Q: What does PBE0-D3(BJ)//ωB97X-D3(BJ) give for gaseous MoCpF2 (name: (cyclopentadienyl)difluoromolybdenum) (remark: a ground state's spin is unsure)?
A: The E<sub>el</sub>(doublet) − E<sub>el</sub>(quartet) is 0.13 eV.

Task: estimate the HSE06 at r2SCAN's lattice result for a N–O defect pair (N<sub>i</sub>–O<sub>i</sub>) in 4H-carborundum (#186) (4H polytype, charge +1, Cs symmetry, local vibrational mode: the highest of 5 found about its light atoms).
Answer: harmonic vibrational frequency 1360 1/cm

Q: What does transition-state theory on r2SCAN+rVV10 (no better than guessing on published processes) give for the initial uptake of MoO2Cl2 after the inhibitor 3-hexyne (100 Pa; a layer with a one-molecule gap in each cell wherever it stays) on bare Co(0001) versus amorphous HfO2 with 6.7 OH per nm² (precursor at 10 Pa) (remark: this method missed its lab check on sticking probabilities; first steps on ideal surfaces, not a film's selectivity; one patch of a glass that a learned potential made; the limits are for a further step that takes 1 s or no time; this approach missed its lab check on selectivity; uptake on Co(0001) may be too high)?
A: The minimum log10 ratio of the uptake rate on Co(0001) to that on HfO<sub>2</sub> at 550 °C is -1.0 and the log10(uptake rate on Co(0001) / uptake rate on HfO<sub>2</sub>) at 550 °C, upper limit is 0.0.

Q: What does CCSD(T)//ωB97X-D3(BJ) give for gaseous ScI (name: scandium monoiodide) (remark: not checked against measurements; a ground state's spin is unsure)?
A: The vertical ionization energy is 6.45 eV, the IP_ad is 6.45 eV and the adiabatic EA is 1.48 eV.

Q: What does rev-vdW-DF2 give for the reaction Al(Me-amd)(CH3)2* → Al(Me-amd)(CH3)* + CH3* on Ru(0001) (Me-amd: N,N'-dimethylacetamidinate) (remark: this method missed its lab check; a bond is so stretched that an adsorbate may be little more than its pieces)?
A: The transition-state energy relative to the adsorbed reactant is 0.10 eV.

Q: What does ωB97M(2)//PBE0-D3(BJ) give for the gas-phase reaction GeMeF3 → GeF3 + Me?
A: The BDE at 298 K is 365.7 kJ/mol.

Q: What does ωB97X-D3(BJ) give for gaseous SiCl(OH)⁺ (doublet, cation of: chloro(hydroxo)silicon)?
A: The harmonic frequency 1 of 6 (lowest to highest) is 248 1/cm, the harmonic frequency 2 of 6 (lowest to highest) is 415 1/cm, the harmonic frequency 3 of 6 (lowest to highest) is 598 1/cm, the harmonic frequency 4 of 6 (lowest to highest) is 665 1/cm, the harmonic frequency 5 of 6 (lowest to highest) is 1066 1/cm and the harmonic frequency 6 of 6 (lowest to highest) is 3816 1/cm.

Q: What does B3LYP-D4/C-PCM give for the second intermediate in the aqueous cleavage of the Si-Cl bond of SiCl3-Cl by water (helped by HF) (3 further explicit waters, etchant at 1 mol/L, associative path; at this point: adduct)?
A: The Si–Cl_LG distance (LG: leaving group) is 2.237 Å.

Task: estimate the r2SCAN result for scandium-doped wurtzite GaN (8.33% of cation sites) ((0001) film at -1% biaxial strain, one quasi-random Ga44Sc4N48 cell) (remark: not checked against measurements).
Answer: kt2 (electromechanical coupling) 1.6 %

Q: What does harmonic transition-state theory on RPBE//rev-vdW-DF2 give for the elementary step *SiH<sub>2</sub> → *SiH + *H on the Si/Ti-terminated (131) facet of TiSi<sub>2</sub> (C54 structure, a < b < c)?
A: The decadic logarithm of the forward rate coefficient in s⁻¹ at 200 °C is 10.4, the decadic logarithm of the forward rate coefficient in s⁻¹ at 300 °C is 10.9, the decadic logarithm of the forward rate coefficient in s⁻¹ at 400 °C is 11.3 and the log10 of the reverse rate constant in s⁻¹ at 300 °C, per site at unit coverages is 11.2.

Task: estimate the CCSD(T)//ωB97X-D3(BJ) result for the gas-phase EI fragmentation pathway SiClBrI + e⁻ → SiBrI + Cl⁺ + 2e⁻ (remark: not checked against measurements).
Answer: thermodynamic threshold (T = 0 K) 15.75 eV

Q: What does PBEsol on r2SCAN geometries give for dissolved Ag in Ir (Fm-3m) (remark: the same calculation in r2SCAN missed its lab check on differences between solutes)?
A: The equilibrium E<sub>a</sub> for diffusion via vacancies, from the ground-state site is 4.35 eV.

Task: estimate the r2SCAN result for N on O's site next to Sn on Ga's site in β-Ga2O3 (C2/m) (charge 0, on the O site with 4 Ga at 1.87 to 2.07 Å and the Ga site with 6 O at 1.94 to 2.07 Å, atom: N with 3 Ga at 1.87 to 2.00 Å and 1 Sn at 2.06 Å, part of the defect).
Answer: ground-state partial charge on nitrogen from Bader analysis -1.58 e

Task: estimate the r2SCAN result for P substituting for Sc at the Σ11 (113)[1-10] symmetric tilt grain boundary in L12 Al3Sc (one solute atom per 1.11 nm²) (remark: not checked against measurements; the solute relaxes over 1 Å off that site).
Answer: solute binding energy at the most stable site relative to a substitutional site in bulk Al<sub>3</sub>Sc, negative if bound -1.54 eV

Q: What does r2SCAN-D4/SMD//B3LYP-D4 give for the aqueous oxidation of the Si-H bond of Si(BH3⁻)(SiH3)(OH)-H (a cluster model of silicon with boron) by HO2⁻ (3 further explicit waters, etchant at 1 mol/L, multistep oxidation) (remark: this method missed its lab check; continuum solvation is poor at so high a charge)?
A: The Gibbs energy of activation at 25 °C taken as the largest increase from the reactants or any preceding minimum is 53.9 kJ/mol and the log10 of the pseudo-first-order Eyring rate constant per bond in s⁻¹ at 25 °C and 1 mol/L etchant is 3.3.

Q: What does ωB97M-V/SMD//B3LYP-D4 give for the second intermediate in the aqueous oxidation of the Ga-As bond of Ga(OH)2(H2O)-AsH2 (a cluster model of GaAs) by H2O2 (4 further explicit waters, etchant at 1 mol/L, multistep oxidation; at this point: with the bond whole and no new group other than water on the metal after the oxidant has split)?
A: The WBI of the Ga–As bond to the leaving group is 0.62, the net atomic charge of the gallium centre from intrinsic atomic orbitals is 1.19 e and the intrinsic atomic orbital (IAO) charge of the departing arsenic is 0.83 e.

Q: What does B3LYP-D4/C-PCM with 12 explicit outer waters give for aqueous [Zn(C2O4)(OH)(H2O)2]⁻ (trigonal bipyramidal, singlet, ligand bound by 2 carboxyl O; ligand, in any protonation state: oxalate)?
A: The mean Zn–O_carboxyl distance is 2.100 Å, the d<sub>avg</sub>(Zn–OH) is 1.951 Å, the ⟨r(Zn–OH2)⟩ is 2.103 Å, the number of solute–H···OH₂ hydrogen bonds to the outer waters is 5 and the H-bond count with outer waters (solute as acceptor) is 7.

Q: What does HSE06 give for the Sb–vacancy pair (Sb<sub>Si</sub>–V<sub>Si</sub>) in elemental silicon (net spin 1 μB at charge 0 and 0 μB at charge -1, in a metastable form at charge 0) (remark: the spin is unsure; may be a broken-symmetry spin state; it has rearranged away from the named sites)?
A: The generalised configuration coordinate offset ΔQ between the 0 and -1 charge states is 8.95 amu^½ Å and the maximum atomic displacement between charge states 0 and -1 is 0.71 Å.

Task: estimate the scalar-relativistic MP2 result for a free pair of neutral silicon and chlorine atoms (lowest electronic state found, relative to the separate atoms) (remark: not checked against measurements).
Answer: two-body interaction energy at 0.9 Å separation 101.6 eV, two-body interaction energy at 1 Å separation 68.47 eV, two-body interaction energy at 1.1 Å separation 44.14 eV, two-body interaction energy at 1.2 Å separation 26.85 eV, two-body interaction energy at 1.3 Å separation 15.12 eV and two-body interaction energy at 1.4 Å separation 7.422 eV

Task: estimate the RPBE//r2SCAN+rVV10 result for the reaction O-H* + Si2Cl6 → O-Si(SiCl3)Cl2* + HCl (first ligand exchange; SiCl3 = trichlorosilyl) on hydroxylated monoclinic HfO2(001), with 7.6 bridging OH per nm² (1.06 nm² cell) (remark: r2SCAN+rVV10 missed its lab check on barriers; a higher saddle may lie on the way; a lower path may exist).
Answer: activation barrier from the adsorbed state 1.11 eV, relative energy of the transition state (zero = separated reactants) 1.36 eV, E<sub>a</sub>,rev (from an intermediate) 0.98 eV and effective energy barrier including the desorption step (largest climb from any state to any later state) 1.90 eV

Q: What does optB88-vdW//rev-vdW-DF2 give for breakdown of Ni(CO)<sub>2</sub> already adsorbed on nickel (111) into Ni(CO)* and CO* (remark: this method puts whole depositions too far uphill)?
A: The ΔE<sub>r</sub> (each adsorbed species calculated separately) is 0.04 eV.

Task: estimate the one-shot HSE06 on r2SCAN+rVV10 orbitals and geometries result for a free-standing ZrO<sub>2</sub> slab (parent phase: tetragonal P42/nmc, orientation: (001), cation layers: 6) (indexed on a 3.6 × 3.6 × 5.2 Å cell, at -3% biaxial strain, bare) (remark: not checked against measurements; the k-mesh can miss a band edge).
Answer: electron affinity E<sub>vac</sub> − E<sub>C</sub> (bulk E<sub>C</sub>, avg. of both faces) 2.83 eV

Q: What does transition-state theory on r2SCAN+rVV10 give for Mo(CO)6 adsorbed on β-phase Si<sub>3</sub>N<sub>4</sub> (0001) facet with areal densities [Si-H] = 6.0 nm⁻² and [NH] = 6.0 nm⁻² (1.50 nm² cell) (remark: not checked against measurements)?
A: The log10 of the first-order rate constant for molecular desorption in s⁻¹ at 150 °C is 12.3.

Q: What does rev-vdW-DF2 give for Zn on W's site in free-standing monolayer 2H-WS2 (remark: not checked against measurements)?
A: The defect formation energy in the neutral charge state, with chemical potentials set by hcp Zn and bcc W is 5.09 eV.